bare Ge(100), with buckled dimers (p(2×2)), surface Ge atom (bonded to 3 Ge; 0.8 Å below the surface's top heavy atom; one of 4 alike) / HSE06 ΔSCF on r²SCAN+rVV10 geometries (remark: a 3p hole stands in for the 3d one; less sure, as electrons probably drifted into a level that the hole pulls down) / core-level Ge 3d5/2 binding energy (from the vacuum level, calibrated to one measured line) 34.02 eV / core-level Ge 3d5/2 binding-energy shift (relative to the substrate's own line) 0.19 eV
H-terminated Si₀.₅Ge₀.₅(100)-(2×1) (one H per dimer atom), surface Ge atom (bonded to 3 Si, and to Mo of the adsorbate; level with the adsorbate-free surface's top heavy atom) beside reacted MoO2Cl2 (split into Cl2HMoO (with H from the slab, on Ge) and O (on Si)), coverage 0.82 per nm² / PBEsol ΔSCF on r²SCAN+rVV10 geometries (remark: its lab check passed, but had no case like this; one random arrangement of the alloy; a 3p hole stands in for the 3d one; other products may be lower) / core-level Ge 3d5/2 binding energy (from the vacuum level of the adsorbate-free surface, calibrated to one measured line) 33.80 eV / core-level Ge 3d5/2 binding-energy shift (relative to the substrate's own line) 0.12 eV
OH-terminated α-cristobalite SiO₂(101) bearing 4.9 single Si–OH groups per square nanometer, Ge atom (in F3Ge; bonded to 3 F, and to O of the surface) of reacted GeF4 (split into F3GeHO (with OH from the slab, with no bond to the surface) and F (on Si)), coverage 0.61 per nm² / HSE06 ΔSCF on r²SCAN+rVV10 geometries (remark: its lab check passed, but had no case like this; a 3p hole stands in for the 3d one; other products may be lower) / core-level Ge 3d5/2 binding energy (from the vacuum level of the adsorbate-free surface, calibrated to one measured line) 39.41 eV